Calculated properties

When Ga₄SnSb₂S [I4̄2m] is calculated with HSE06, the calculated band gap is 0.74 eV. When Ra₃Sc₂O₆ [I4/mmm] is calculated with r2SCAN, the volumetric mass density is 7.33 g/cm^3, the E_hull (compound itself excluded from the hull) is -8 meV atom⁻¹ and the energy of cohesion is 5.87 eV/atom. We ran r2SCAN+U+rVV10 on a double perovskite Ba₂NiWO₆(110) slab and found that its surface energy per unit area is 1.31 J/m^2. We ran HSE06 on Sn₂Se₅ [P1] and found that its calculated band gap is 0.00 eV.